DFT results

Within RPBE//r2SCAN+rVV10, the reaction GeH3SiH3(g) → GeH2SiH3* + H* (dissociative adsorption) at the two atoms of one dimer (bare Si and bare Si) on pristine Si(001)(2×1) (computational cell spanning 2.36 nm^2) (remark: r2SCAN+rVV10 missed its lab check on barriers) is found to have an E_a (from the adsorbed state) of 0.13 eV, a transition-state energy relative to the separated reactants of 0.20 eV, a reverse barrier of 1.94 eV and an overall activation energy (maximum energy increase from any state to any later state) of 0.20 eV.
Within rev-vdW-DF2//r2SCAN+rVV10, the reaction O-Mo(NtBu)2(NMe2)* → O-Mo(NtBu)(NMe2)(NH)* + Me2C=CH2 (alkene elimination; following O-H* + Mo(NtBu)2(NMe2)2 → O-Mo(NtBu)2(NMe2)* + HNMe2; the grafted Mo is bonded to one O of the surface) on α-cristobalite SiO2(101) with single silanols (one OH per surface Si) at 4.9 per nm² (1.63 nm² simulation cell) (remark: not checked against measurements; a lower path may exist) is found to have an activation energy from an intermediate of 2.14 eV, a reverse barrier height with respect to an intermediate of 0.79 eV and a max(E_j − E_i) over all states i and later states j of the reaction path, including the desorbed state of 2.15 eV.
Within rev-vdW-DF2//r2SCAN+rVV10, the reaction MoOF3* + H2 → MoHF3(OH)* on a-Si3N4 with chemisorbed MoOF3 (NH2: 4.3 nm⁻², NH: 4.3 nm⁻², formed via N-H* + MoOF4 → N-MoOF3* + HF) (1.16 nm² periodic slab model) (remark: not checked against measurements; its edge-sharing tetrahedra may be unusually reactive; one patch of a glass that a learned potential made; the slab has a lower form) is found to have an E_a from the adsorbed state of 2.27 eV, a transition-state energy relative to the separated reactants of 2.19 eV and a reaction energy before product desorption, relative to the separated reactants of 1.32 eV.
The reaction SiCl4(g) → SiCl3* + Cl* (dissociative adsorption; SiCl3 goes to the C atom and Cl to the Si atom) at two bonded surface atoms (bare Si and bare C) on otherwise H-passivated 4H-SiC(11-20) (1.07 nm² simulation cell) was studied in r2SCAN+rVV10 (remark: this method missed its lab check on barriers), where its activation barrier from the adsorbed state equals 0.47 eV, its transition-state energy relative to the separated reactants equals 0.00 eV, its reverse barrier equals 1.53 eV and its overall activation energy, largest rise from any state to a later one equals 0.47 eV.
The reaction C3H7Cl2OSi* + H2 → C3H8Cl2OSi + H* at a full inhibitor layer of trichloro(propyl)silane (bound by Si(nPr)Cl3 + H* → SiC3H7Cl2* + HCl; 2.7 per nm²) on amorphous Al2O3 with 7.2 OH per nm² (1.11 nm² cell) was studied in optB88-vdW//r2SCAN+rVV10 (remark: r2SCAN+rVV10 missed its lab check on layers' densities and losses; one patch of a glass that a learned potential made; the slab has a lower form), where its E_a from the adsorbed state equals 2.29 eV, its transition-state energy relative to the separated reactants equals 2.12 eV, its reaction energy before product desorption, relative to the separated reactants equals 2.08 eV, its ΔE_r for non-interacting reactants going to non-interacting products equals 2.64 eV and its product desorption energy equals 0.57 eV.
Within HSE06-D3(BJ)//r2SCAN+rVV10, the etch step *TiCl3 + HCl(g) → *TiCl3-Cl + H (on 1 O) (HCl splitting its H-Cl bond; once the site has reacted with 3 HCl) on bare anatase TiO2(101) (1.16 nm² cell) (remark: not checked against measurements; a higher saddle may lie on the way; a lower path may exist; the saddle covers only a later part of the step; the saddle may be that of another motion) is found to have an intrinsic activation energy (relative to the adsorbed reactant) of 0.44 eV and a transition-state energy relative to the separated reactants of -0.33 eV.
The reaction SiH2* → Si* + H2(g) (elimination from an adsorbed fragment; the group's H leaves with one of its own H atoms) bridging neighbouring atoms of two dimers in one row (Ge and Ge) on H/Ge(001)-(2×1), H-covered everywhere but the reaction site (2.56 nm² simulation cell) was studied in ωB97M-V//r2SCAN+rVV10 (remark: not checked against measurements), where its energy barrier equals 2.10 eV and its reverse activation energy from the adsorbed products equals 0.75 eV.
The reaction MoO2Cl* + H2 → MoHOCl(OH)* on non-crystalline Ta2O5 with 4.7 OH nm⁻², on which O-H* + MoO2Cl2 → O-MoO2Cl* + HCl has taken place (1.27 nm² periodic slab model) was studied in ωB97M-V//r2SCAN+rVV10 (remark: not checked against measurements; one patch of a glass that a learned potential made; the adsorbed and transition states count from slightly different forms of the surface; the precursor's own reaction is doubtful; the reference surface relaxed to a lower form; the slab has a lower form), where its E_a from the adsorbed state equals 1.69 eV.
Within rev-vdW-DF2//r2SCAN+rVV10, the etch step H2O2(g) → H2O (near the surface, with no covalent bond to it) + O (on the site's neighbour Si and a further Ge), with the surface's Si-Ge parted (the first reaction of H2O2 near the Si-Si back bond of (*Ge)(*GeH)(*Si)SiH) on dimerized Si0.5Ge0.5(100)-(2×1) with all dimer atoms singly capped by hydrogen (at a site with one Si that starts bonded to Si at 2.36, Si at 2.36, Si at 2.39 and Ge at 2.41 Å, 1.22 nm² cell) (remark: r2SCAN+rVV10 missed its lab check on barriers; another bond may react more easily; one random arrangement of the alloy) is found to have an energy barrier from the adsorbed reactants to the transition state of 0.52 eV, a transition-state energy relative to the separated reactants of 0.24 eV, a reverse barrier of 4.18 eV and an overall activation energy (maximum energy increase from any state to any subsequent state) of 0.52 eV.
Within HSE06-D3(BJ)//r2SCAN+rVV10, the reaction NH3(g) → NH2* + H* (dissociative adsorption; NH2 goes to the Ga atom and H to the N atom) at two bonded surface atoms (bare Ga and bare N) on clean (11-20) surface of GaN (1.14 nm² simulation cell) (remark: r2SCAN+rVV10 missed its lab check on barriers) is found to have an activation barrier from the adsorbed state of 1.39 eV, a transition-state energy relative to the separated reactants of -0.36 eV and a reverse barrier of 1.03 eV.
Within r2SCAN+rVV10, the reaction PH3(g) → PH2* + H* (dissociative adsorption) at the two atoms of one dimer (bare Si and bare Si) on clean Si(001)-(2×1) with a subsurface Sb atom under the reaction site (2.36 nm² simulation cell) (remark: this method missed its lab check on barriers) is found to have an activation barrier from the adsorbed state of 0.77 eV, a transition-state energy relative to the separated reactants of -0.55 eV and a reverse barrier of 1.67 eV.
The reaction H* + H* → H2(g) (recombinative desorption) at neighbouring atoms of two dimers in one row (Ge-H and Ge-H) on 2×1 H/Ge(001) surface with one Ga atom dimerized with the first atom (Ga without H, 2.56 nm² supercell) was studied in HSE06-D3(BJ)//r2SCAN+rVV10 (remark: r2SCAN+rVV10 missed its lab check on barriers), where its energy barrier equals 1.71 eV and its reverse activation energy from the adsorbed products equals 0.29 eV.
Within RPBE//r2SCAN+rVV10, the reaction NMe3 → C3H8N* + H* (by C-H scission; NMe3 = trimethylamine) on Ru (0001), bare (1.01 nm² periodic slab model) (remark: r2SCAN+rVV10 missed its lab check on barriers) is found to have an E_a from the adsorbed state of 0.77 eV and a transition-state energy relative to the separated reactants of 0.73 eV.
The ligand transfer F* + AlCl(CH3)2 → Cl* + AlF(CH3)2, which hands Cl to a top Zn atom (originally bonded to 4 F and 1 O; already with 1 Cl in place of as many F) on fluorinated wz-ZnO(10-10), 11.9 F nm⁻² (in-plane supercell area: 1.34 nm2) was studied in rev-vdW-DF2//r2SCAN+rVV10 (remark: r2SCAN+rVV10 missed its lab check on barriers; a higher saddle may lie on the way; a lower path may exist; the surface is metastable, as it has a lower form), where its intrinsic activation energy (relative to the adsorbed reactant) equals 0.14 eV, its transition-state energy relative to the separated reactants equals -1.52 eV, its reverse activation energy from the adsorbed products equals 0.50 eV and its largest cumulative energy rise from any state to a later one on the reaction and desorption pathway equals 1.36 eV.
Within r2SCAN on r2SCAN+rVV10 geometries, the reaction Si-CH3 + H2O → Si-OH + CH4 of one molecule with one Si-CH3 bond in methylated silica glass (SiCOH) with three Si atoms for every two methyl groups (simulation cell Si27C18O45H54) (bond with the minimum transition-state energy among those sampled) (remark: barely checked against measurements; the glass is a bond-switching model; probably about 0.2 eV too low, to judge by coupled cluster on molecules) is found to have an activation barrier ΔE‡ referenced to the molecule's most stable precursor state at the bond of 1.99 eV.
Within r2SCAN+rVV10, the reaction N-H* + Mo(NtBu)2(NMe2)2 → N-Mo(NtBu)2(NMe2)* + HNMe2 (Mo(NtBu)2(NMe2)2 = bis(tert-butylimido)bis(dimethylamido)molybdenum) on AlN(0001) with 75% of the surface Al atoms bearing NH2 and 25% bearing NH3 (1.00 nm² periodic slab model) (remark: this method missed its lab check on barriers; a lower path may exist; crowded by its periodic images; the polar slab has an unscreened field) is found to have an E_a from the adsorbed state of 1.21 eV.